Computed values

At the r2SCAN+rVV10 level, a W atom (in C4O4W; bonded to 4 C, and to 2 Ta of the surface) of the adsorbed product of the step W(CO)5* → W(CO)4* + CO* (earlier: W(CO)6 dissociates at its bond to CO) on bare Ta(110) (coverage 0.81 per nm²) (remark: the product may have lower forms) shows a min. W-C bond distance of 2.01 Å, a d_max(W–C) of 2.26 Å, a shortest W(adsorbate)–Ta(surface) bond length of 2.65 Å, a length of the longest bond from tungsten to surface tantalum of 2.78 Å and a height h above the top non-H atom of the adsorbate-free slab of 2.1 Å.

At the r2SCAN+rVV10 level, a W atom (in a molecule with no bond to the surface; bonded to 6 C) of intact adsorbed W(CO)6 on amorphous InGaZnO4 with 6.9 OH per nm² (coverage 0.86 per nm²) (remark: one small patch, and a learned potential made the glass; the surface is metastable, as it has a lower form) shows a min. W-C bond distance of 2.03 Å, a d_max(W–C) of 2.07 Å and a height h above the top non-H atom of the adsorbate-free slab of 2.1 Å.